[rev-vdW-DF2] SiH3(NiPr2) at bare θ-TaN(0001) with Ta termination, adsorbed as the whole molecule, 1.12 per square nanometre (remark: the same calculation in r2SCAN+rVV10 missed its lab check; the surface is metastable, as it has a lower form; at best metastable, as a reacted form is lower in r2SCAN+rVV10): Ead (negative values indicate attraction to the surface) = -3.22 eV
[r2SCAN-D4/SMD//B3LYP-D4 with no outer waters] the aqueous conversion of [VOCl(OH)(H2O)3]⁺ (distorted octahedral, singlet) to [VOCl(OH)(H2O)2]⁺ (square pyramidal, singlet), balanced by liquid water (remark: not checked against measurements): standard free energy change ΔG° at 25 °C = 21.5 kJ/mol
[r2SCAN ΔSCF on r2SCAN+rVV10 geometries] bare Rh(111), O atom (in C4H10AlO; bonded to C and Al, and to Rh of the surface) of reacted AlMe2(OiPr) (split into C4H10AlO (on Rh) and CH3 (on Rh)), coverage 1.01 per nm² (remark: its lab check passed, but had no case like this; other products may be lower): Fermi-referenced O 1s XPS binding energy calibrated to a single measured peak = 530.93 eV
[transition-state theory with Eckart tunneling on PW6B95-D3(BJ)//ωB97X-D3(BJ)] gas-phase oxidative addition IrCp(CO) + NH3 → IrH(NH2)Cp(CO) (remark: the same calculation in ωB97M-V missed its lab check on rates; needs a change of spin, so may be far slower; overstated, as the saddle lies below the reactants; may be far slower at low pressure; strong spin-orbit coupling is left out): log10 of the high-pressure rate constant k∞ (cm³ molecule⁻¹ s⁻¹) on the singlet potential energy surface at T = 100 °C = -9.4, log10 of the high-pressure rate constant k∞ (cm³ molecule⁻¹ s⁻¹) on the singlet potential energy surface at T = 200 °C = -10.0, log10 of the high-pressure rate constant k∞ (cm³ molecule⁻¹ s⁻¹) on the singlet potential energy surface at T = 300 °C = -10.6, log10 of the high-pressure rate constant k∞ (cm³ molecule⁻¹ s⁻¹) on the singlet potential energy surface at T = 400 °C = -11.0
[LDA on r2SCAN+rVV10 geometries] unsupported MgO(110) film (NaCl structure, Fm-3m, 16 cation layers), zero adsorbate coverage (remark: not checked against measurements): surface formation energy (mean of both faces) = 2.5 J/m2, energy relative to the bulk rock salt (Fm-3m) phase = 246.5 meV per cation, magnitude of the vacuum-level step across the film = 0.00 eV
[ωB97X-D3(BJ)] gaseous RhHCl⁻, triplet, anion of: chlorohydridorhodium: zero point energy (ZPE) = 0.154 eV
[PBE0-D3(BJ)] gas-phase reaction SbMe2(OH) → SbMe2 + OH: reactant Sb-O distance to the leaving group = 1.982 Å, total bond order to the leaving ligand (Wiberg-Mayer analysis) = 0.76, relaxed bond stiffness (inverse compliance) of the bond being cleaved = 301 N/m, Bader charge of the leaving ligand in the reactant = -0.64 e, De to unrelaxed fragments = 348 kJ/mol
[ωB97M-V//PBE0-D3(BJ)] gas-phase reaction SiMe2Cl2 + H2O → SiMeCl2(OH) + CH4: 298 K reaction enthalpy = -101.1 kJ/mol, reaction Gibbs energy, ΔrG, at T = 298 K and p = 1 bar = -100 kJ/mol, reaction Gibbs energy, ΔrG, at T = 500 K and p = 1 bar = -98 kJ/mol, reaction Gibbs energy, ΔrG, at T = 700 K and p = 1 bar = -97 kJ/mol
[ωB97M-V/SMD//B3LYP-D4] fourth transition state in the aqueous cleavage of the Si-O bond of Si(OH)2-O in the ring Si(OH)2O(Si(OH)2O)3 (a cluster model of SiO2) by HF with H3O⁺, 3 further explicit waters, etchant at 1 mol/L, its parts already together, associative path; at this point: Si-O breaks: Si–O(leaving group) Wiberg bond index = 0.23, partial charge on the central Si from IAO population analysis = 1.96 e, net atomic charge of the leaving O from IAO population analysis = -0.86 e
[r2SCAN] Cu (copper) (Fm-3m), suspended (100)-oriented film, 2.32 nm in thickness,, d = 13 ML, current parallel to [001], T = 300 K (remark: not checked against measurements): Sharvin conductance per width GSh/W at a Fermi-level offset of -0.2 eV = 30.7 G₀/nm, Sharvin conductance per width GSh/W at a Fermi-level offset of -0.1 eV = 31.2 G₀/nm, Sharvin conductance per width GSh/W at a Fermi-level offset of +0.1 eV = 31.9 G₀/nm, Sharvin conductance per width GSh/W at a Fermi-level offset of +0.2 eV = 32.4 G₀/nm
[PBE0-D3(BJ)] gaseous CH3CHCHCCH: shortest C–H bond = 1.060 Å, max. C-H bond length = 1.09 Å, nearest-neighbor C-C distance = 1.200 Å, d_max(C-C) = 1.48 Å
[HSE06] β-gallium oxide (C2/m), Li_Ga defect, 4-coordinate Ga site, mean Ga–O bond length 1.84 Å, spin-only moments 1 μB (charge -1) and 0 μB (charge -2), charge -2 in a higher-lying local minimum (remark: such energies were too low in their lab check): Eem^vert (e⁻ capture, initial q = -1) = 1.04 eV, vertical absorption energy for exciting an electron from the defect at charge -2 to the conduction band = 3.46 eV
[ωB97M-V/C-PCM//B3LYP-D4] aqueous reaction H14F2Si10 (SMILES F[Si]1(F)[SiH]2[SiH2][SiH]3[SiH2][SiH]([SiH2]2)[SiH2][SiH]1[SiH2]3) + H2O2 → H14F2OSi10 (SMILES F[Si]1(F)O[SiH]2[SiH2][SiH]3[SiH2][SiH]([SiH2]2)[SiH2][SiH]1[SiH2]3) + H2O, pure water as a continuum only, non-dissociated solutes at 1 mol/L (remark: checked against only a few measurements): reaction Gibbs energy ΔrG at 25 °C = -521.2 kJ/mol
[r2SCAN+rVV10] glassy ZrO2, reaction Zr-O + NH3 → Zr-NH2 + H-O of one molecule with one Zr-O bond, one scissile bond of 2.02 Å selected for a low-lying transition state, with 6 O around the target Zr and 3 Zr around the leaving O, whose other bonds are at 130° and 132° to it (remark: not checked against measurements; a learned potential made the glass; other bonds change too; the search is unsure in glasses with a metal): energy of the pre-reaction complex relative to the gas-phase molecule and the bare glass = -0.23 eV
[r2SCAN with a full core hole] underdense amorphous InGaZnO4 of density 5.53 g/cm³, O atom (neighbours Ga at 1.88 Å (which has 4 O), In at 2.12 Å (5 O), In at 2.18 Å (5 O); 2.89 Å from the defect) at an O vacancy (charge +2; the missing O was bonded to 3 In; nearest metals In at 2.3 Å, In at 2.4 Å, In at 3.0 Å, Ga at 3.5 Å and In at 3.6 Å), 1 eV line broadening, absolute energy scale set by the measured peak of ZnO (remark: such values missed their lab check; a learned potential made the glass; includes a lasting rearrangement of the glass): E_onset (O K-edge, σ = 0.25 Mb) = 531.12 eV, E_centroid (O K-edge XAS, 528–548 eV) = 538.19 eV, location of the 1st of 2 maxima in the O K-edge absorption cross-section = 533.0 eV, energy of the 2nd of 2 maxima in the oxygen K-edge X-ray absorption spectrum = 538.4 eV
[PBEsol on r2SCAN+rVV10 geometries] Nb-substituted SrTiO3 perovskite (2 Nb replacing Ti, 1 Sr vacancy, 8-f.u. cell), lowest-energy config. found, stress = 0, SG P2, pseudocubic a ≤ b ≤ c (remark: this method missed its lab check): optical dielectric constant along the a axis = 6.08, high-frequency dielectric constant along b = 6.11, ε^∞_cc = 5.87
[r2SCAN] Si (Fd-3m), interstitial B at the 90° Shockley partial, Burgers vector 1/6⟨112⟩, line along ⟨110⟩, glide plane (111), core structure: glide set, with the double-period reconstruction, one defect per 15.4 Å of line (remark: not checked against measurements): Fermi level above the bulk VBM at which the defect at the core changes between charge states 0 and -1 = 0.52 eV, charge transition level ε(+1/-1) in the bulk, relative to the VBM = 0.64 eV
[r2SCAN] SnO2 (P42/mnm) with Zr on 3.12% of the Sn sites (8.6×10²⁰ cm⁻³), periodic array of neutral dopants, at the undoped r2SCAN lattice, no spin-orbit coupling (remark: the same calculation in HSE06 missed its lab check): computed doping-induced band gap change between the host-like band edges = 0.140 eV
[LAK] Pd5TlAs (P4/mmm), after r2SCAN structural relaxation: product of bulk resistivity and electron mean free path for current along a, with constant mean free path = 36.5 ×10⁻¹⁶ Ω m², product of bulk resistivity and electron mean free path for current along c, with constant mean free path = 27.5 ×10⁻¹⁶ Ω m², ρ0λ from the directionally averaged conductivity in the constant-mean-free-path approximation = 32.9 ×10⁻¹⁶ Ω m²
[LDA] polar orthorhombic (Pca21) Hf0.5Zr0.5O2 with Y on 6.25% of the cation sites and compensating vacancies on 1.56% of the O sites, (111) film at +1% biaxial strain, one quasi-random Hf15Zr15Y2O63 cell (remark: not checked against measurements): a-axis lattice parameter = 5.223 Å, b-axis length = 5.034 Å, c = 5.063 Å
[PBE0-D3(BJ)//ωB97X-D3(BJ)] the gas-phase dissociative ionization e⁻ + TaO(OH) → TaO⁺ + OH + 2 e⁻ (remark: not checked against measurements): thermochemical reaction threshold ΔE(0 K) = 12.84 eV
[rev-vdW-DF2] Ir(111) with subsurface interstitial H, least strongly bound atom of the H adlayer (15.5 nm⁻², 9 per cell), lowest-energy site at a depth of up to 2.15 Å, other adatoms remaining on the surface: signed vertical distance of H above the clean slab's top atoms = -0.52 Å, closest hydrogen–iridium contact distance = 1.79 Å, d(H–H) to the nearest other atom of the adlayer = 2.25 Å, atoms-in-molecules (AIM) charge of hydrogen = -0.06 e
[transition-state theory with Eckart tunneling on r2SCAN-D4//ωB97X-D3(BJ)] metathesis reaction Al(C2H5)3 + Si2H6 → AlH(C2H5)2 + CH3CH2SiH2SiH3 in the gas phase (remark: not checked against measurements): log₁₀ of the rate coefficient in cm³ molecule⁻¹ s⁻¹ at 100 °C in the high-pressure limit = -25.8, log₁₀ of the rate coefficient in cm³ molecule⁻¹ s⁻¹ at 200 °C in the high-pressure limit = -23.6, log₁₀ of the rate coefficient in cm³ molecule⁻¹ s⁻¹ at 300 °C in the high-pressure limit = -22.1, log₁₀ of the rate coefficient in cm³ molecule⁻¹ s⁻¹ at 400 °C in the high-pressure limit = -21.0
[r2SCAN+rVV10] Ca-Ti co-doped wurtzite AlN with 16.7% Ca and 16.7% Ti on the cation sites, (0001) epitaxial film, +3% biaxial strain, alloy modeled by one Al32Ca8Ti8N48 SQS: effective coordination number around N = 3.5, average length of bonds to N = 1.941 Å